According to r2SCAN meta-GGA, BaSrCrTaO6 (F-43m, #216) (remark: not the ground state; without LO-TO splitting) has a highest zone-center phonon of 827 cm-1. According to rigid-ion Morse (force field), ZnTiO3 (P-1) has a volume of 14.1 Å³/atom. At the DFT (PBEsol) level, WTi2VC4 (tungsten titanium vanadium carbide) (Pmm2, #25) shows a density of states within about 0.2 eV of the Fermi level of 0.928 states/eV per atom. According to HSE06 hybrid DFT, Ga2Al4PNAs4 (Cm) has a computed smallest direct gap of 1.068 eV.